Crystal, Symmetry, Case, Functional, Remark, Result
Si–C bond-breaking reaction of Si(OH)3-CH2CH2SiH3 (a cluster modeling SiC or SiCO) with F⁻ in water, -, "3 further explicit waters, etchant at 1 mol/L, associative path", PBE0-D3(BJ)/SMD//B3LYP-D4, this method missed its lab check, Gibbs free energy barrier at 25 °C (largest rise from the reactants or any preceding minimum) 162.6 kJ mol⁻¹; decadic logarithm of the Eyring–Polanyi rate per bond in s⁻¹ at 25 °C with etchant at 1 mol dm⁻³ -15.7
wurtzite-structure Al0.83Sc0.17N with 8.33% of its cation sites occupied by Gd, -, "stress-free, one quasi-random Al36Sc8Gd4N48 cell", r²SCAN+rVV10, this method missed its lab check, electromechanical coupling factor kt² 13.7 %
reaction Ru(tmm)(CO)3* → Ru(CO)3* + tmm* on Ru(0001) precovered with 7.5 NH per nm², -, "1.59 nm² cell, tmm: trimethylenemethane", RPBE//rev-vdW-DF2, "the barrier may be too high, as the path starts above the reactants' lowest state; DFT didn't follow the whole path; the reactant is unbound in this method, so this means little", activation energy (E_a) relative to the adsorbed reactant state 1.55 eV
calcium fluoride, #225, "mode I cleavage on (110), fluorite-type structure, cut between atomic planes 1.92 Å apart, with Ca and F outermost on both sides", r²SCAN, on a k-mesh that may miss the band edges, theoretical band-gap energy at an unrelaxed cleavage opening of 0.15 Å 7.93 eV; theoretical band-gap energy at an unrelaxed cleavage opening of 0.3 Å 7.78 eV; theoretical band-gap energy at an unrelaxed cleavage opening of 0.45 Å 7.60 eV; theoretical band-gap energy at an unrelaxed cleavage opening of 0.49 Å 7.56 eV; theoretical band-gap energy at an unrelaxed cleavage opening of 0.6 Å 7.41 eV; theoretical band-gap energy at an unrelaxed cleavage opening of 0.8 Å 7.14 eV
nitrogen substituting for oxygen in amorphous indium gallium zinc oxide (In:Ga:Zn = 5:1:6), -, "at an O site originally bonded to Zn at 1.94 Å, Zn at 1.97 Å, Zn at 2.03 Å, In at 2.10 Å", HSE, "a learned potential made the glass; not checked against measurements, and a related check on crystals missed; a single hole may be bound too weakly; one site in one model", transition level ε(+/0) measured down from the CBM 0.38 eV; transition level ε(0/−) measured down from the CBM 0.43 eV; transition level ε(+/0) measured from the VBM 1.73 eV; transition level ε(0/−) measured from the VBM 1.68 eV
neutral Cd atom interacting with a neutral Sb atom in vacuum, -, "lowest electronic state found, spin-unrestricted", scalar-relativistic r²SCAN, "spin-contaminated, so the true ground state's may differ", N↑ − N↓ at 0.5 Å separation 1
gallium arsenide, -, "O in an interstitial position (O_i), charge -2", r²SCAN, -, isotropic on-site force constant of O 9.4 eV/Å²
clean C54-TiSi2(001), -, "tetrakis(dimethylamido)hafnium adsorbed on a full inhibitor layer of butanethiol (bound by BuSH → C4H9S* + H*; 5.1 per nm²), less one molecule per cell,, 1.57 nm² cell, gas at 10 Pa", transition-state theory on rev-vdW-DF2//r²SCAN+rVV10, not checked against measurements; the slab has a lower form; with estimated vibrations, "log10 θ_mol,eq (fractional, non-reactive) at 250 °C -9.5"
platinum silicide, #62, "freestanding NW (wire axis ∥ [010], D = 0.46 nm), 4 atoms per repeat, as Pt2Si2", RPBE on rescaled r²SCAN geometries, "the relaxation wasn't fully converged; functionals differ widely on its moments; its moments gain little, and may vanish with more k-points", max. site magnetic moment 0.18 μB; minimum local magnetic moment (negative if antiparallel to the largest) 0.12 μB; summed site magnetic moments Σm_i per 4-atom cell 0.60 μB
InGaZnO4 in the amorphous state, -, "O atom (bonded to 1 In, 1 Ga and 2 Zn; 3.90 Å from the defect) at interstitial H (charge -1; as H on metal; nearest metals Zn at 1.7 Å, Zn at 1.8 Å, Ga at 3.0 Å, Ga at 3.0 Å and Zn at 3.2 Å)", HSE06 on r²SCAN geometries, "such values missed their lab check; a learned potential made the glass; usually not the lowest form at this charge; the sign means little, as η is near 1", electric quadrupole coupling constant C_Q of the O-17 nucleus -1.53 MHz
gas-phase dissociation SnCl2(OMe2)⁺ → SnCl(OMe2) + Cl⁺, -, -, ωB97M-V//ωB97X-D3(BJ), not checked against measurements, dissociation energy at 0 K 8.39 eV
clean Au(111), -, "ordered monolayer of the phosphonic acid C18H39O3P (R-PO(OH)2 → RPO3H* + ½ H2, R = octadecyl), 4.58 molecules per nm², 1 per cell", optB88-vdW on rev-vdW-DF2 geometries, this kind of calculation missed its lab check; such changes were mostly too negative; noisy by about 0.05 eV; without the herringbone reconstruction, coating-induced work function change -1.10 eV
gaseous GeMe(OMe)⁻, -, "doublet, anion of: methoxo(methyl)germanium", ωB97X-D3(BJ), -, centre-to-ligand Ge–C distance 2.033 Å; internuclear separation R(Ge–O) 1.896 Å; C–Ge–O angle 92 °
"ZrO2:Er (Pca2₁, 6.25% cation-site substitution, 1.56% of O sites vacant for charge balance)", -, "(001) film at 0% biaxial strain, one quasi-random Zr30Er2O63 cell, single domain, axis 1 the long one and 3 along the polarization as counted from fluorite", r²SCAN+rVV10, not checked against measurements, "d33,f along the film normal -4.04 pm/V"
a Si dangling bond (backed by three O) near the interface of SiO2 on the polar faces of 4H-SiC, -, "4.6 Å into the amorphous SiO2 from interface 1, the Si face, (0001), of 4H-SiC against SiO2, total charge 0, reaction: Si-H + H2O → Si-OH + H2", r²SCAN, one path at one site in one model; not checked against measurements, initial-state energy relative to the isolated neutral passivated site and gas-phase H2O -0.28 eV; transition-state energy relative to the isolated neutral passivated site and gas-phase H2O 1.53 eV; energy of the final state with respect to the neutral passivated site alone and a free H2O molecule -1.04 eV
C6H6* → cyclo[CCHCHCHCHCH]* + H* on the Ni(111) surface, -, -, optB88-vdW//rev-vdW-DF2, the same calculation in rev-vdW-DF2 missed its lab check, "activation energy (E_a) relative to the adsorbed reactant state 1.35 eV; transition-state level on the energy profile, with the gas-phase reactant as zero -0.28 eV"
β-Si3N4(0001) with 6.0 NH2 and 6.0 NH per nm², -, "reaction N-H* + MgCp2 → N-Mg(C5H5)* + CpH (first ligand exchange), 1.50 nm² cell", r²SCAN+rVV10, this method missed its lab check on barriers; a higher saddle may lie on the way; includes a rearrangement after desorption, "energetic span δE, max(E_j − E_i) with state j after state i, desorption included 1.36 eV"
O vacancy holding one H in amorphous In-Zn oxide (In:Zn = 1:1), -, -, DD-PBE0, a learned potential made the glass; not checked against measurements, "std. dev. of ΔE_r per H over sites, vacancy filled from H2 gas, charge 0 when empty and +1 when filled, Fermi level at the conduction band minimum 0.32 eV; std. dev. of ΔE_r per H over sites, vacancy filled from H2 gas, charge +2 when empty and +1 when filled, Fermi level at the conduction band minimum 0.37 eV"
intermediate in the aqueous cleavage of the Si-O bond of Si(OH)2-O in the ring Si(OH)2O(SiH2O)3 (a cluster model of SiO2) by HF with H3O⁺, -, "3 further explicit waters, etchant at 1 mol/L, its parts already together, associative path; at this point: adduct", ωB97M-V/SMD//B3LYP-D4, -, Si-O Wiberg bond order (bond to the leaving group) 0.66; q_IAO(central Si) 1.92 e; IAO-derived partial atomic charge on the O being displaced -1.00 e; bond order (Wiberg) of the new Si–F linkage 0.49
amorphous SiO2 with 4.1 OH per nm², -, "band of the rock of CH3 bonded to C (mixed with the C-C stretch of CH2 bonded to C and Si; the lower in wavenumber of 2 such; one mode per cell) at the reacting site after the step O-H* + Si(nPr)Cl3 → O-Si(nPr)Cl2* + HCl, 1.5 nm² cell", r²SCAN+rVV10, "not checked against measurements; one small patch, and a learned potential made the glass; the product may have lower forms", IR intensity per cell from the dynamic dipole normal to the surface 16 km/mol
wurtzite-structure ZnO with 25% of its cation sites occupied by Cd, -, "(0001) film at +3% biaxial strain, one quasi-random Zn36Cd12O48 cell", r²SCAN, the same calculation in r2SCAN+rVV10 missed its lab check, ε_∞ perpendicular to c 4.98; electronic dielectric constant along [0001] 4.87
silicon, -, "substitutional Ni (Ni_Si), charge -2, spin 1, about C3v symmetry, nucleus: Si with 4 Si at 2.34 to 2.36 Å, 3.95 Å from the atom with the most spin, mean of 3 alike", DD-PBE0 on HSE06 geometries, the isotropic part lacks core polarization, isotropic hyperfine constant a(²⁹Si) 4.25 MHz; axial component b of the ²⁹Si hyperfine tensor (A∥ = a + 2b) 0.17 MHz
isolated Cr atom on substrate-free 1T-HfS2 single layer with a cross-layer S vacancy pair on nearest-neighbour top and bottom sites, -, at the transition state for passing through, r²SCAN+rVV10, -, perpendicular distance from the mid-plane of the sheet 0.26 Å; Bader charge of Cr 0.14 e; shortest Cr-S distance 2.46 Å; shortest Cr-Hf distance 2.64 Å; energy cost of deforming the sheet 0.68 eV
fluorinated m-HfO2(001) with 7.6 bridging F/nm², -, "Cl atom (bonded to Hf, and to Hf of the surface; one of 2 alike) of intact adsorbed HfCl4, coverage 0.95 per nm²", r²SCAN+rVV10, "one of several forms of this termination; the surface is metastable, as it has a lower form", r(Cl-Hf) 2.51 Å; Cl(adsorbate)-Hf(surface) bond distance 2.62 Å; z coordinate relative to the highest non-hydrogen atom of the slab without adsorbate 1.4 Å